When an In atom (bonded to 5 O; 2.60 Å from the defect) at interstitial H (charge +1; as a hydroxyl; nearest metals In at 2.6 Å, In at 2.6 Å, In at 2.7 Å, Ga at 2.8 Å and Ga at 2.8 Å) in reduced-density amorphous InGaZnO₄ (ρ = 5.53 g cm⁻³) is calculated with r2SCAN meta-GGA (remark: not checked against measurements; a learned potential made the glass; includes a lasting rearrangement of the glass; without the cell's charged background, about 0.2 eV higher per unit of positive charge; with the core hole its sign may differ), the initial-state In 1s core-level binding energy shift relative to the In average in the defect-free film is 0.40 eV and the initial-state indium 1s core-electron binding energy minus that of the same atom without the defect is 0.17 eV.